- HfZr2Pt4Ge4 (space group Immm): r²SCAN (remark: doubtful: the average over energy may be far from the value at the Fermi level itself, and can even change the other way) density of states within about 0.4 eV of the Fermi level 0.309 states/eV per atom
- Ni$_2$LaB$_2$C (space group No. 139): r²SCAN density of states within about 0.4 eV of the Fermi level 0.335 states/eV per atom
- HfZrTi4Mo2C6 (space group Pm): HSE06 density of states within about 0.4 eV of the Fermi level 0.266 states/eV per atom, spin polarisation near the Fermi level -10.76 %, largest spin moment on one atom 0.561 μB
- ReSnNb$_2$Se$_8$ (space group No. 8), +2.25% uniaxial strain along [010]: LDA density of states within about 0.4 eV of the Fermi level 0.426 states/eV per atom
- Pt6FeIr (space group P-3m1): BEEF-vdW density of states within about 0.4 eV of the Fermi level 1.321 states/eV per atom, spin polarisation near the Fermi level -13.88 %, largest spin moment on one atom 3.244 μB
- Pt$_3$TaSe$_8$ (space group No. 12), +1.6% uniaxial strain along [001], other dimensions held: r²SCAN+D3(BJ) density of states within about 0.4 eV of the Fermi level 0.266 states/eV per atom, energy relative to the unstrained cell 2.437 meV/atom, uniaxial stress, positive in tension 2.102 GPa
- Ni$_2$La$_3$C$_6$ (space group No. 139): HSEsol density of states within about 0.4 eV of the Fermi level 0.483 states/eV per atom
- CoFe$_3$Mo$_2$ (space group No. 194): N12 density of states within about 0.4 eV of the Fermi level 1.346 states/eV per atom, spin polarisation near the Fermi level 11.60 %, largest spin moment on one atom 1.107 μB
- Ga$_2$Ru (space group No. 123): PBEsol density of states within about 0.4 eV of the Fermi level 0.385 states/eV per atom, shear modulus (Hill average) 72.75 GPa, Young's modulus (Hill average) 187.2 GPa, highest zone-centre vibration of the computed cell 321.3 cm⁻¹, Poisson's ratio (Hill average) 0.287, longitudinal speed of sound in a polycrystal 5.501 km/s
- Sn4O4TeS3 (space group I4mm): rev-vdW-DF2 density of states within about 0.4 eV of the Fermi level 0.409 states/eV per atom
- Bi$_3$Ba$_2$Au$_8$P (space group No. 6): vdW-DF3-opt2 density of states within about 0.4 eV of the Fermi level 0.311 states/eV per atom
- ordered Sc$_{4.5}$Al$_{1.5}$N (space group No. 164), +1.5% biaxial strain in the (0001) plane: mBEEF density of states within about 0.4 eV of the Fermi level 0.796 states/eV per atom
- Ir2Bi5O12 (space group C2/m), +1.5% shear strain between [001] and [010]: LDA density of states within about 0.4 eV of the Fermi level 0.324 states/eV per atom
- Ti$_4$WNbSi$_2$C$_8$ (space group No. 6): mBEEF density of states within about 0.4 eV of the Fermi level 0.297 states/eV per atom
- NiCsO$_2$ (space group No. 63), spins alternating (001) planes: r²SCAN density of states within about 0.4 eV of the Fermi level 0.584 states/eV per atom, largest spin moment on one atom 0.000 μB, energy relative to the ferromagnetic start 166.7 meV per Ni atom
- Au$_2$SnH$_8$ (space group No. 2), +1.6% uniaxial strain along [100]: rev-vdW-DF2 (remark: doubtful: the average over energy may be far from the value at the Fermi level itself, and can even change the other way) density of states within about 0.4 eV of the Fermi level 0.057 states/eV per atom
- MnRhGa (space group Pnma): PBEsol (remark: not the ground state) density of states within about 0.4 eV of the Fermi level 0.682 states/eV per atom, spin polarisation near the Fermi level -4.77 %, shear modulus (Hill average) 63.27 GPa, Young's modulus (Hill average) 166.4 GPa, largest spin moment on one atom 3.025 μB, Poisson's ratio (Hill average) 0.315
- Pt$_{14}$VTi (space group No. 44): r²SCAN density of states within about 0.4 eV of the Fermi level 1.163 states/eV per atom, spin polarisation near the Fermi level 16.14 %, largest spin moment on one atom 1.592 μB
- Co$_6$Nb$_6$Ta (space group No. 166), +0.75% biaxial strain in the (10-10) plane: r²SCAN density of states within about 0.4 eV of the Fermi level 1.021 states/eV per atom, energy relative to the unstrained cell 2.007 meV/atom, mean in-plane stress, positive in tension 3.180 GPa
- ScBaP$_2$O$_8$ (space group No. 164): PBEsol density of states within about 0.4 eV of the Fermi level 0.659 states/eV per atom
- Al$_4$CuCo$_5$WTi (space group No. 47): optPBE-vdW density of states within about 0.4 eV of the Fermi level 0.634 states/eV per atom, spin polarisation near the Fermi level 8.83 %, largest spin moment on one atom 0.470 μB
- GaZnPdIr$_2$FeTi$_2$ (space group No. 24): HSE06 density of states within about 0.4 eV of the Fermi level 0.323 states/eV per atom, spin polarisation near the Fermi level 11.23 %, largest spin moment on one atom 2.639 μB
- TiHf$_4$Se$_5$Te$_5$ (space group No. 156), +0.75% uniaxial strain along [1-100]: HSE06 density of states within about 0.4 eV of the Fermi level 0.177 states/eV per atom
- AlPt$_{12}$Mo$_3$ (space group No. 123), on the lattice of Cr3Pt12Al: OFR2 density of states within about 0.4 eV of the Fermi level 0.853 states/eV per atom, spin polarisation near the Fermi level 20.88 %, largest spin moment on one atom 1.463 μB